BaPbBr3Cl in Pmc21
functional: a learned potential, harmonic, on a structure that the potential relaxed and DFT didn't
lowest zone-center optical phonon frequency (MLIP, imaginary shown as negative): 15 cm-1
MLIP highest zone-center phonon frequency without the non-analytical correction: 187 cm-1
lowest phonon frequency at cell-doubling wavevectors from a machine-learning potential (negative if imaginary): 7 cm-1
largest imaginary phonon frequency from a machine-learning potential (given as negative, 0 if none): 0 cm-1
maximum phonon frequency (machine-learning potential): 204 cm-1
average phonon frequency from a machine-learning interatomic potential: 96 cm-1

Dy1 N2 Ta1 in #194
functional: PET-OMat, harmonic, on a structure that the potential relaxed and DFT didn't
lowest zone-center optical phonon frequency (MLIP, imaginary shown as negative): 84 cm-1
MLIP highest zone-center phonon frequency without the non-analytical correction: 649 cm-1
lowest phonon frequency at cell-doubling wavevectors from a machine-learning potential (negative if imaginary): 52 cm-1
largest imaginary phonon frequency from a machine-learning potential (given as negative, 0 if none): 0 cm-1
maximum phonon frequency (machine-learning potential): 649 cm-1
average phonon frequency from a machine-learning interatomic potential: 340 cm-1

Al1 Li1 O2 in #166, element: Li
functional: PET-MAD, harmonic (on a structure that the potential relaxed and DFT didn't)
lowest zone-center optical phonon frequency (MLIP, imaginary shown as negative): 263 cm-1
MLIP highest zone-center phonon frequency without the non-analytical correction: 733 cm-1
lowest phonon frequency at cell-doubling wavevectors from a machine-learning potential (negative if imaginary): 117 cm-1
largest imaginary phonon frequency from a machine-learning potential (given as negative, 0 if none): 0 cm-1
maximum phonon frequency (machine-learning potential): 871 cm-1
average phonon frequency from a machine-learning interatomic potential: 459 cm-1

CsNa4PbSb in R3m
functional: PET-MAD, harmonic (on a structure that the potential relaxed and DFT didn't)
lowest zone-center optical phonon frequency (MLIP, imaginary shown as negative): 19 cm-1
MLIP highest zone-center phonon frequency without the non-analytical correction: 173 cm-1
lowest phonon frequency at cell-doubling wavevectors from a machine-learning potential (negative if imaginary): -4 cm-1
maximum phonon frequency (machine-learning potential): 182 cm-1

Au3 Pd5 Th6 in #146
functional: PET-MAD, harmonic, on a structure that the potential relaxed and DFT didn't
lowest zone-center optical phonon frequency (MLIP, imaginary shown as negative): 25 cm-1
MLIP highest zone-center phonon frequency without the non-analytical correction: 140 cm-1
lowest phonon frequency at cell-doubling wavevectors from a machine-learning potential (negative if imaginary): 17 cm-1
largest imaginary phonon frequency from a machine-learning potential (given as negative, 0 if none): 0 cm-1
maximum phonon frequency (machine-learning potential): 140 cm-1
average phonon frequency from a machine-learning interatomic potential: 80 cm-1

AuBrCl2 in C2/m
functional: PET-MAD, harmonic (on a structure that the potential relaxed and DFT didn't)
lowest zone-center optical phonon frequency (MLIP, imaginary shown as negative): 39 cm-1
MLIP highest zone-center phonon frequency without the non-analytical correction: 357 cm-1
lowest phonon frequency at cell-doubling wavevectors from a machine-learning potential (negative if imaginary): -15 cm-1
largest imaginary phonon frequency from a machine-learning potential (given as negative, 0 if none): -15 cm-1
maximum phonon frequency (machine-learning potential): 364 cm-1

PrYPd2 in Fm-3m
functional: a learned potential, harmonic, on a structure that the potential relaxed and DFT didn't
lowest zone-center optical phonon frequency (MLIP, imaginary shown as negative): 63 cm-1
MLIP highest zone-center phonon frequency without the non-analytical correction: 150 cm-1
lowest phonon frequency at cell-doubling wavevectors from a machine-learning potential (negative if imaginary): 30 cm-1
largest imaginary phonon frequency from a machine-learning potential (given as negative, 0 if none): 0 cm-1
maximum phonon frequency (machine-learning potential): 165 cm-1
average phonon frequency from a machine-learning interatomic potential: 90 cm-1

KMg4B3O9 in P2/c
functional: a learned potential, harmonic, on a structure that the potential relaxed and DFT didn't
lowest zone-center optical phonon frequency (MLIP, imaginary shown as negative): 53 cm-1
MLIP highest zone-center phonon frequency without the non-analytical correction: 1431 cm-1
lowest phonon frequency at cell-doubling wavevectors from a machine-learning potential (negative if imaginary): 30 cm-1
largest imaginary phonon frequency from a machine-learning potential (given as negative, 0 if none): 0 cm-1
maximum phonon frequency (machine-learning potential): 1453 cm-1
average phonon frequency from a machine-learning interatomic potential: 519 cm-1

Hg1 Ir2 Te1 in #187, element: Te
functional: PET-OMAD, harmonic (on a structure that the potential relaxed and DFT didn't)
lowest zone-center optical phonon frequency (MLIP, imaginary shown as negative): 102 cm-1
MLIP highest zone-center phonon frequency without the non-analytical correction: 166 cm-1
lowest phonon frequency at cell-doubling wavevectors from a machine-learning potential (negative if imaginary): 38 cm-1
largest imaginary phonon frequency from a machine-learning potential (given as negative, 0 if none): 0 cm-1
maximum phonon frequency (machine-learning potential): 203 cm-1
average phonon frequency from a machine-learning interatomic potential: 118 cm-1

F4 Sr1 Tl2 in #139
functional: a learned potential, harmonic, on a structure that the potential relaxed and DFT didn't
lowest zone-center optical phonon frequency (MLIP, imaginary shown as negative): 46 cm-1
MLIP highest zone-center phonon frequency without the non-analytical correction: 351 cm-1
lowest phonon frequency at cell-doubling wavevectors from a machine-learning potential (negative if imaginary): 22 cm-1
largest imaginary phonon frequency from a machine-learning potential (given as negative, 0 if none): 0 cm-1
maximum phonon frequency (machine-learning potential): 362 cm-1
average phonon frequency from a machine-learning interatomic potential: 168 cm-1

Ba3 S5 Te2 Zr2 in #139
functional: PET-MAD, harmonic (on a structure that the potential relaxed and DFT didn't)
lowest zone-center optical phonon frequency (MLIP, imaginary shown as negative): 30 cm-1
MLIP highest zone-center phonon frequency without the non-analytical correction: 366 cm-1
lowest phonon frequency at cell-doubling wavevectors from a machine-learning potential (negative if imaginary): -46 cm-1
largest imaginary phonon frequency from a machine-learning potential (given as negative, 0 if none): -46 cm-1
maximum phonon frequency (machine-learning potential): 433 cm-1

YCuSe2 in P3m1, element: Cu
functional: PET-OMAD, harmonic (on a structure that the potential relaxed and DFT didn't)
lowest zone-center optical phonon frequency (MLIP, imaginary shown as negative): 86 cm-1
MLIP highest zone-center phonon frequency without the non-analytical correction: 221 cm-1
lowest phonon frequency at cell-doubling wavevectors from a machine-learning potential (negative if imaginary): 35 cm-1
largest imaginary phonon frequency from a machine-learning potential (given as negative, 0 if none): 0 cm-1
maximum phonon frequency (machine-learning potential): 244 cm-1
average phonon frequency from a machine-learning interatomic potential: 139 cm-1